Compound; Space group; System; Theory; Remark; Result
triclinic P4 Pr3 Rb3 S16; P-1, no. 2; F_S, 2i site at (0.27, 0.08, 0.7), under the growth conditions most favorable for the defect; r2SCAN+rVV10 with HSE06 band edges; -; formation energy for EF in the middle of the band gap 1.42 eV
rhombohedral Li7 Nb1 O6; R3, no. 146; Ti_Nb; r2SCAN with HSE06 band edges; The perfect crystal gains by a distortion that a defect or a carrier set off in another calculation, so it is probably unstable at 0 K, and these numbers are for the undistorted form; emission linewidth at room temperature for electron capture by the 0 charge state 0.76 eV
trigonal Ba3 Mn2 O9 W1; P-3m1, no. 164; -; r²SCAN; -; "NN W–O separation 1.93 angstrom; NN Mn–O separation 1.96 angstrom; NN Ba–O separation 2.81 angstrom"
(110)-oriented Cu3Au-type TiPt3 surface; -; outermost layer a half layer of TiPt, subsurface 2 Pt; r²SCAN; -; "displacement of surface titanium atoms away from the middle of the slab -0.28 angstrom; displacement of surface platinum atoms away from the middle of the slab -0.12 angstrom"